DFT results

* Zn2STe [P3m1], biaxially strained by +2.4% in the (11-20) plane: HISS volume 24.6 Å³ per atom
* Al7P2As3Sb2 [R3m], +3% biaxial strain in the (10-10) plane, other dimensions held: r²SCAN lowest optical phonon at the zone centre (negative if imaginary) 38.61 cm⁻¹
* NiAs-type PtSn [P63/mmc], -0.75% biaxial strain in the (0001) plane: revTPSS density of states within about 0.2 eV of the Fermi level 0.350 states/eV per atom, mean Fermi velocity 10.06 10⁵ m/s, energy relative to the unstrained cell 1.939 meV/atom, mean in-plane stress, positive in tension -2.133 GPa
* Mg2Ru2O8ClF [Cm]: HSE06 (remark: doubtful: it relaxed to a cell whose proportions differ from the given one's by over 8%) formation energy -1.29 eV per atom
* Ag3As [Pmmn]: PBEsol+D3(BJ) (remark: doubtful: it includes the strain energy of another functional's geometry) formation energy 0.11 eV per atom
* BaAgSeF [P4/nmm], +3% uniaxial strain along [100]: LDA (remark: without LO-TO splitting) highest zone-center phonon 269 cm⁻¹
* BeCsBr3 [C2/m]: AM05 theoretical band gap 4.83 eV
* MgZrF6 [Fm-3m]: PBEsol volume 15.9 Å³ per atom
* Ni2La2GeAs [P-6m2]: PBEsol resistivity times mean free path, ρλ (in the basal plane) 17.40 10⁻¹⁶ Ω m², resistivity times mean free path, ρλ (along c) 67.10 10⁻¹⁶ Ω m², Poisson's ratio (Hill average) 0.334, longitudinal speed of sound in a polycrystal 4.521 km/s, transverse speed of sound in a polycrystal 2.259 km/s, elastic Debye temperature 276.9 K
* PdHf [P4/nmm]: r²SCAN+rVV10 density of states within about 0.2 eV of the Fermi level 0.740 states/eV per atom
* Y5AsSb4 [I4/mmm]: MACE-MPA-0 (machine-learned potential) formation energy -1.23 eV per atom
* Rb3Na2I5 [Immm]: LDA electron effective mass 0.28 electron masses
* Ga2In3ScN6 [P3m1]: DD-RSH-CAM theoretical smallest direct gap 1.996 eV
* CoGe2I6 [C2/m]: rVV10 (remark: without LO-TO splitting) highest zone-center phonon 162 cm⁻¹
* ZnAl2S4 [P-42m], on the lattice of ZnAl2Se4: r²SCAN mean distance to the nearest neighbour 2.349 Å, mean distance from the S site to its 3 nearest neighbours 2.369 Å
* BaNi3Li2 [P6/mmm], on the lattice of BaNi3Zn2: PBEsol+DMFT largest lasting moment of a d shell in the paramagnet 0.106 μB, largest instantaneous moment of a d shell 0.910 μB, mass enhancement of the quasiparticles 1.512
* Mo2CrK3O6 [C2/m]: PBEsol+DMFT (remark: not the ground state) largest lasting moment of a d shell in the paramagnet 2.803 μB, largest instantaneous moment of a d shell 2.961 μB
* MoHf2N3 [Immm]: PBEsol formation energy -1.38 eV per atom
* BaAsF [Cmcm]: r²SCAN volume 24.0 Å³ per atom
* HfAg3NaS4 [P-43m]: vdW-DF3-opt1 volume 24.4 Å³ per atom
* Zn4S3Se [P-4m2], at p = 16 GPa: r²SCAN volume 17.4 Å³ per atom
* TiNbAl4 [Amm2]: PBEsol lowest optical phonon at the zone centre (negative if imaginary) 193.4 cm⁻¹, electron-phonon coupling constant λ 0.256, electrons' mean free path at 300 K 10.01 nm
* MoSi [Pm-3m]: PET-MAD-S 1.6 (machine-learned potential) (remark: without LO-TO splitting) highest zone-center phonon 304 cm⁻¹
* AlScYZn [F-43m]: HSE06 formation energy -0.45 eV per atom